Computed values

compound & case & method & remark & vertical transition level relative to the valence band maximum of Si$_{0.5}$Ge$_{0.5}$, q = +1 → 0 [eV] & E(q = 0, geometry of q = +1) − E(q = 0, relaxed geometry) [eV] & vertical transition level relative to the valence band maximum of Si$_{0.5}$Ge$_{0.5}$, q = 0 → +1 [eV] & E(q = +1, geometry of q = 0) − E(q = +1, relaxed geometry) [eV] & total mass-weighted displacement, +1/0 [amu^½ Å] \\
\hline
interstitial H near the interface of SiO2 on relaxed Si0.5Ge0.5(001) & 8.6 Å into the Si0.5Ge0.5 from interface 1, bonded to 2 Si at charge +1, bonded to 1 Si at charge -1 & HSE06 & one site in one model; a metastable level; this method missed its lab check & 0.73 & 0.08 & 0.57 & 0.08 & 1.4 \\